DFT results

1. Ca1 Sb1 Sn2 [P4/mmm, #123], (001) biaxial strain, ε∥ = -4.5%, ε⊥ = 0: LDA mean density of states in a window of roughly ±0.2 eV centred on EF 0.447 states/eV per atom, mean in-plane stress (negative in compression) -7.239 GPa
2. Cl5 O1 Rb2 W1 [I4mm, #107], ε = +1.5% along [001], all other strain components zero: HSE06 mean density of states in a window of roughly ±0.2 eV centred on EF 0.431 states/eV per atom